First-principles data

According to DFT (r2SCAN), diffusion of interstitial Li in yttrium oxide (bixbyite, singly positive) (remark: this method missed its lab check) has a ΔEm for three-dimensional migration of 0.80 eV.
At the DFT (r2SCAN) level, the (100) surface of Ba2CoAuN in P4/mmm (ending in BaAu over BaCoN) shows a work function of 2.27 eV.
According to DFT (r2SCAN), a (1 0 1)-oriented orthorhombic zirconium(IV) nitride surface (ZrN termination above N, from the bulk band edges) has an ionization potential (IP) of 4.75 eV.
According to r2SCAN with HSE06 band edges, interstitial H (H(i)) in ordered Ga0.25Al0.75P in P-43m, #215 (growth conditions most conducive to defect formation) has a formation energy (EF = Eg/2) of 2.06 eV.